Within MS1, Mg₃CdHf₄Ni₆ (Pm, #6) (fixed Mg₃CdHf₄Pt₆ cell) (remark: doubtful: the average over energy may be far from the value at the Fermi level itself, and can even change the other way) is found to have a density of states within about 0.4 eV of the Fermi level of 0.732 states/eV per atom.
TaMo₃S₈ (Imm2, #44) (at 3 GPa) was studied in rev-vdW-DF2, where its density of states within about 0.4 eV of the Fermi level equals 0.272 states/eV per atom.
Within PBEsol+D3(BJ), C₈H₆N₂O₂Te₄ (P1̄, #2) (at 8 GPa) is found to have a density of states within about 0.4 eV of the Fermi level of 0.053 states/eV per atom.
Zr₈Co₂N (C2/m, #12) was studied in PBEsol (remark: doubtful: the average over energy may be far from the value at the Fermi level itself, and can even change the other way), where its density of states within about 0.4 eV of the Fermi level equals 0.929 states/eV per atom.